DFT results

| compound | symmetry | functional | Drude plasma frequency [eV] | root-mean-square Fermi velocity [×10⁵ m/s] | interconnect figure of merit ρλ [×10⁻¹⁶ Ω m²] | smallest principal plasma frequency [eV] | maximum plasma frequency [eV] | best-axis ρλ [×10⁻¹⁶ Ω m²] |
|---|---|---|---|---|---|---|---|---|
| Zr3Co2Zn3 | P-62m | DFT (r2SCAN) | 3.08 | 2.96 | 16.5 | 2.82 | 3.54 | 13.6 |